[DFT (r2SCAN)] cubic barium fluoride [Fm-3m], yttrium on the barium site, 1 in 8 (remark: doubtful): M_tot per cell = 0.111 μ_B, highest spin moment of any atom = 0.002 μ_B
[DFT (r2SCAN)] matlockite (PbFCl), selenium on the chlorine site, 1 in 8: M_tot per cell = 0.998 μ_B, highest spin moment of any atom = 0.502 μ_B
[vdW-DF2] trigonal ScAlN2 (scandium aluminum nitride) [P3m1], germanium on the nitrogen site (next to 3 Al and 1 Sc), 1 in 18: M_tot per cell = 1 μ_B, highest spin moment of any atom = 0.465 μ_B
[DFT (PBEsol)] cubic potassium hexafluorosilicate [Fm-3m], neutral fluorine monovacancy, 36-atom cell: M_tot per cell = 1 μ_B, highest spin moment of any atom = 0.090 μ_B